{"formula": "bare tungsten(110)", "case": "reaction Ru(PhEt)(Et-chd) → C16H21Ru* + H* (by C-H scission; Ru(PhEt)(Et-chd) = (1-ethyl-1,4-cyclohexadiene)(ethylbenzene)ruthenium), A = 1.13 nm², P = 10 Pa", "xc": "transition-state theory on rev-vdW-DF2//r2SCAN+rVV10", "remark": "this method missed its lab check on sticking probabilities; crowded by its periodic images; the adsorbed molecule has a nearly broken bond", "Arrhenius activation energy of the reaction from the adsorbed state at 250 °C [eV]": 0.28, "log10 of the rate constant from the adsorbed state in s⁻¹ at 250 °C": 11.2}
{"formula": "bare cobalt(0001)", "case": "reaction Ru(tmm)(CO)3 → Ru(tmm)(CO)2* + CO* (Ru(tmm)(CO)3 = tricarbonyl(trimethylenemethane)ruthenium) at a full inhibitor layer of acetylacetone (enol) (bound by Hacac → C5H7O2* + ½ H2; 2.7 per nm²), A = 1.47 nm², P = 10 Pa", "xc": "transition-state theory on r2SCAN+rVV10", "remark": "not checked against measurements; from a constrained structure, not a true saddle; the inhibitors move aside, over an unknown barrier; with estimated vibrations", "Arrhenius activation energy of the reaction from the adsorbed state at 250 °C [eV]": 1.67, "log10 of the pre-exponential factor for the reaction from the adsorbed state in s⁻¹ at 250 °C": 12.5, "log10 of the rate constant from the adsorbed state in s⁻¹ at 250 °C": -3.6, "common logarithm of the rate coefficient for the reverse process (per second) at 250 °C": 0.0, "log10 of the site-normalized forward reaction rate in s⁻¹ at 250 °C, treating the reaction as irreversible": -12.9}
{"formula": "amorphous SiO2 with 4.1 OH per nm²", "case": "reaction O-[C3H9Si]* + TaCl5 → O-TaCl4* + [C3H9Si]Cl at a full inhibitor layer of (dimethylamino)trimethylsilane (bound by SiMe3(NMe2) + H* → SiC3H9* + C2H7N; 2.8 per nm²), 1.45 nm² cell, gas at 10 Pa", "xc": "transition-state theory on HSE06-D3(BJ)//r2SCAN+rVV10", "remark": "not checked against measurements; an unconfirmed saddle; one patch of a glass that a learned potential made; the slab has a lower form; with estimated vibrations", "Arrhenius activation energy of the reaction from the adsorbed state at 400 °C [eV]": 1.62, "log10 of the rate constant from the adsorbed state in s⁻¹ at 400 °C": 2.3, "common logarithm of the rate coefficient for the reverse process (per second) at 400 °C": 3.8, "log10 of the reaction probability at 400 °C": -10.3}
{"formula": "a-HfO2 (6.7 OH/nm²)", "case": "reaction C6H6N* + H2 → aniline + H* at a full inhibitor layer of aniline (bound by aniline + OH* → C6H6N* + H2O; 4.2 per nm²), A = 1.19 nm², P = 10 Pa", "xc": "transition-state theory on HSE06-D3(BJ)//r2SCAN+rVV10", "remark": "r2SCAN+rVV10 missed its lab check on layers' densities and losses; a lower path may exist; one patch of a glass that a learned potential made", "Arrhenius activation energy of the reaction from the adsorbed state at 250 °C [eV]": 0.99, "log10 of the rate constant from the adsorbed state in s⁻¹ at 250 °C": 2.2, "common logarithm of the rate coefficient for the reverse process (per second) at 250 °C": 12.8, "log10 of the reaction probability at 250 °C": -13.1}
{"formula": "a-Ta2O5 (4.7 OH/nm²)", "case": "reaction [C4H12NSi]* + Ru(tmm)(CO)3 → [C4H12NSi]Ru(tmm)(CO)2* + CO (Ru(tmm)(CO)3 = tricarbonyl(trimethylenemethane)ruthenium) at a full inhibitor layer of bis(dimethylamino)dimethylsilane (bound by SiMe2(NMe2)2 + H* → SiC4H12N* + C2H7N; 3.1 per nm²), A = 1.27 nm², P = 10 Pa", "xc": "transition-state theory on optB88-vdW//r2SCAN+rVV10", "remark": "not checked against measurements; an unconfirmed saddle; one patch of a glass that a learned potential made; the slab has a lower form; with estimated vibrations", "Arrhenius activation energy of the reaction from the adsorbed state at 250 °C [eV]": 1.66, "log10 of the rate constant from the adsorbed state in s⁻¹ at 250 °C": -3.0, "common logarithm of the rate coefficient for the reverse process (per second) at 250 °C": 8.2, "log10 of the reaction probability at 250 °C": -16.1}
{"formula": "bare copper(111)", "case": "reaction Hf(NMe2)4 → C8H23HfN4* + H* (by C-H scission; Hf(NMe2)4 = tetrakis(dimethylamido)hafnium) at a full inhibitor layer of thiophene (bound by thiophene → C4H3S* + ½ H2; 4.7 per nm²), less one molecule per cell,, A = 1.48 nm², P = 10 Pa", "xc": "transition-state theory on optB88-vdW//r2SCAN+rVV10", "remark": "not checked against measurements; with estimated vibrations", "Arrhenius activation energy of the reaction from the adsorbed state at 250 °C [eV]": 1.22, "log10 of the rate constant from the adsorbed state in s⁻¹ at 250 °C": -1.8, "log10 of the reaction probability at 250 °C": -12.3}
{"formula": "amorphous Si3N4 with 4.3 NH2 and 4.3 NH per nm²", "case": "reaction Mo(CO)6 → Mo(CO)5* + CO at a full inhibitor layer of butanal (bound by butanal → C4H8O*; 0.9 per nm²), 1.16 nm² cell, gas at 10 Pa", "xc": "transition-state theory on ωB97M-V//r2SCAN+rVV10", "remark": "not checked against measurements; its edge-sharing tetrahedra may be unusually reactive; one patch of a glass that a learned potential made; the slab has a lower form; with estimated vibrations", "Arrhenius activation energy of the reaction from the adsorbed state at 250 °C [eV]": 1.19, "log10 of the rate constant from the adsorbed state in s⁻¹ at 250 °C": 0.7, "common logarithm of the rate coefficient for the reverse process (per second) at 250 °C": 5.5, "log10 of the reaction probability at 250 °C": -10.4}
{"formula": "a-TiO2 (4.1 OH/nm²)", "case": "reaction O-H* + Ru(tmm)(CO)3 → O-Ru(CO)3(tmm·H)* (Ru(tmm)(CO)3 = tricarbonyl(trimethylenemethane)ruthenium) at a full inhibitor layer of aniline (bound by aniline + OH* → C6H6N* + H2O; 2.7 per nm²), less one molecule per cell,, A = 1.46 nm², P = 10 Pa", "xc": "transition-state theory on optB88-vdW//r2SCAN+rVV10", "remark": "not checked against measurements; an unconfirmed saddle; one patch of a glass that a learned potential made; with estimated vibrations", "Arrhenius activation energy of the reaction from the adsorbed state at 250 °C [eV]": 0.95, "log10 of the rate constant from the adsorbed state in s⁻¹ at 250 °C": 3.7, "common logarithm of the rate coefficient for the reverse process (per second) at 250 °C": 1.9, "log10 of the site-normalized forward reaction rate in s⁻¹ at 250 °C, treating the reaction as irreversible": -2.0}
{"formula": "bare ruthenium(0001)", "case": "reaction HfCp(NMe2)3 → C11H22HfN3* + H* (by C-H scission; HfCp(NMe2)3 = (cyclopentadienyl)tris(dimethylamido)hafnium) at a full inhibitor layer of hexafluoroacetylacetone (enol) (bound by Hhfac → C5HO2F6* + ½ H2; 2.5 per nm²), A = 1.57 nm², P = 10 Pa", "xc": "transition-state theory on optB88-vdW//r2SCAN+rVV10", "remark": "not checked against measurements; an unconfirmed saddle; the inhibitors move aside, over an unknown barrier; with estimated vibrations", "Arrhenius activation energy of the reaction from the adsorbed state at 250 °C [eV]": 0.48, "log10 of the rate constant from the adsorbed state in s⁻¹ at 250 °C": 3.7, "log10 of the reaction probability at 250 °C": -6.4}
{"formula": "a-Al2O3 (7.2 OH/nm²)", "case": "reaction AsH3 → AsH2* + H* (with the H going to the surface's O), A = 1.11 nm², P = 10 Pa", "xc": "transition-state theory on r2SCAN+rVV10", "remark": "this method missed its lab check on sticking probabilities; a lower path may exist; one patch of a glass that a learned potential made; the slab has a lower form", "Arrhenius activation energy of the reaction from the adsorbed state at 250 °C [eV]": 1.21, "log10 of the pre-exponential factor for the reaction from the adsorbed state in s⁻¹ at 250 °C": 12.6, "log10 of the rate constant from the adsorbed state in s⁻¹ at 250 °C": 0.9, "common logarithm of the rate coefficient for the reverse process (per second) at 250 °C": 5.6, "log10 of the site-normalized forward reaction rate in s⁻¹ at 250 °C, treating the reaction as irreversible": -7.0}
{"formula": "hydroxylated m-ZrO2(-111) slab carrying 4.5 bridging OH per nm²", "case": "reaction C6H11O* + H2 → C6H12O + H* at a full inhibitor layer of 3-hexyne (bound by hexyne + H* → C6H11*; 3.0 per nm²), A = 1.33 nm², P = 10 Pa", "xc": "transition-state theory on ωB97M-V//r2SCAN+rVV10", "remark": "r2SCAN+rVV10 missed its lab check on layers' densities and losses; a higher saddle may lie on the way", "Arrhenius activation energy of the reaction from the adsorbed state at 250 °C [eV]": 1.44, "log10 of the rate constant from the adsorbed state in s⁻¹ at 250 °C": -2.4, "common logarithm of the rate coefficient for the reverse process (per second) at 250 °C": 10.9, "log10 of the reaction probability at 250 °C": -18.7}
{"formula": "bare platinum(111)", "case": "reaction HfCl4 → HfCl3* + Cl* at a full inhibitor layer of acetic acid (bound by AcOH → C2H3O2* + ½ H2; 7.2 per nm²), less one molecule per cell,, A = 1.67 nm², P = 10 Pa", "xc": "transition-state theory on optB88-vdW//r2SCAN+rVV10", "remark": "not checked against measurements; an inhibitor lifts off the surface, over an unknown barrier; includes a rearrangement of the surface; the inhibitors move aside, over an unknown barrier; with estimated vibrations", "Arrhenius activation energy of the reaction from the adsorbed state at 250 °C [eV]": 0.08, "log10 of the rate constant from the adsorbed state in s⁻¹ at 250 °C": 12.4, "common logarithm of the rate coefficient for the reverse process (per second) at 250 °C": 7.4, "log10 of the site-normalized forward reaction rate in s⁻¹ at 250 °C, treating the reaction as irreversible": 4.1}
{"formula": "bare Mo(110)", "case": "reaction [C4H9S]* + MoCp2H2 → H* + [C4H9S]MoH(C5H5)2* (MoCp2H2 = bis(cyclopentadienyl)dihydridomolybdenum) at a full inhibitor layer of butanethiol (bound by BuSH → C4H9S* + ½ H2; 5.9 per nm²), less one molecule per cell,, 1.54 nm² cell, gas at 10 Pa", "xc": "transition-state theory on r2SCAN+rVV10", "remark": "not checked against measurements; from a constrained structure, not a true saddle; the top may be a constrained point on the way into the layer; with estimated vibrations", "Arrhenius activation energy of the reaction from the adsorbed state at 250 °C [eV]": 1.06, "log10 of the pre-exponential factor for the reaction from the adsorbed state in s⁻¹ at 250 °C": 12.1, "log10 of the rate constant from the adsorbed state in s⁻¹ at 250 °C": 1.8, "common logarithm of the rate coefficient for the reverse process (per second) at 250 °C": 2.2, "log10 of the site-normalized forward reaction rate in s⁻¹ at 250 °C, treating the reaction as irreversible": -7.4}
{"formula": "NiAl (110), bare", "case": "reaction HfCl4 → HfCl3* + Cl* at a full inhibitor layer of aniline (bound by aniline → C6H6N* + ½ H2; 4.3 per nm²), A = 0.92 nm², P = 10 Pa", "xc": "transition-state theory on r2SCAN+rVV10", "remark": "not checked against measurements; the inhibitors move aside, over an unknown barrier; the top may be a constrained point on the way into the layer; with estimated vibrations", "Arrhenius activation energy of the reaction from the adsorbed state at 250 °C [eV]": 1.20, "log10 of the pre-exponential factor for the reaction from the adsorbed state in s⁻¹ at 250 °C": 12.5, "log10 of the rate constant from the adsorbed state in s⁻¹ at 250 °C": 0.9, "common logarithm of the rate coefficient for the reverse process (per second) at 250 °C": 8.6, "log10 of the site-normalized forward reaction rate in s⁻¹ at 250 °C, treating the reaction as irreversible": -8.4}
{"formula": "bare TiN(100)", "case": "reaction Ru(EtCp)2 → C14H17Ru* + H* (by C-H scission, on the surface's metal atoms; Ru(EtCp)2 = bis(ethylcyclopentadienyl)ruthenium) at a full inhibitor layer of hexafluoroacetylacetone (enol) (bound by Hhfac → C5HO2F6* + ½ H2; 2.8 per nm²), 1.78 nm² cell, gas at 10 Pa", "xc": "transition-state theory on r2SCAN+rVV10", "remark": "not checked against measurements; from a constrained structure, not a true saddle; its electronic state is in doubt; with estimated vibrations", "Arrhenius activation energy of the reaction from the adsorbed state at 250 °C [eV]": 2.88, "log10 of the pre-exponential factor for the reaction from the adsorbed state in s⁻¹ at 250 °C": 13.5, "log10 of the rate constant from the adsorbed state in s⁻¹ at 250 °C": -14.3, "log10 of the reaction probability at 250 °C": -27.4}
{"formula": "fully OH-covered 4H-SiC(0001) with one OH on each top Si site", "case": "reaction O-H* + Ru(EtCp)2 → O-Ru(EtCp)* + EtCpH (Ru(EtCp)2 = bis(ethylcyclopentadienyl)ruthenium), A = 0.98 nm², P = 10 Pa", "xc": "transition-state theory on optB88-vdW//r2SCAN+rVV10", "remark": "r2SCAN+rVV10 missed its lab check on sticking probabilities; a higher saddle may lie on the way; crowded by its periodic images; on the hexagonally stacked one of this polytype's two terraces; the saddle covers only part of the step", "Arrhenius activation energy of the reaction from the adsorbed state at 250 °C [eV]": 2.66, "log10 of the rate constant from the adsorbed state in s⁻¹ at 250 °C": -14.2, "common logarithm of the rate coefficient for the reverse process (per second) at 250 °C": 11.0, "log10 of the reaction probability at 250 °C": -22.9}
{"formula": "Si(100)-(2×1), with one Cl on each dimer atom", "case": "reaction Cl* + aniline → NHPh* + HCl, 1.18 nm² cell, gas at 10 Pa", "xc": "transition-state theory on optB88-vdW//r2SCAN+rVV10", "remark": "r2SCAN+rVV10 missed its lab check on sticking probabilities; the saddle may be that of another motion", "Arrhenius activation energy of the reaction from the adsorbed state at 250 °C [eV]": 0.74, "log10 of the rate constant from the adsorbed state in s⁻¹ at 250 °C": 3.8, "common logarithm of the rate coefficient for the reverse process (per second) at 250 °C": 6.9, "log10 of the reaction probability at 250 °C": -8.7}